DFT results

Task: estimate the DFT (r2SCAN) result for Co5Mo3 (P4/mmm, #123) (remark: not the ground state).
Answer: volume 12.6 Å³/atom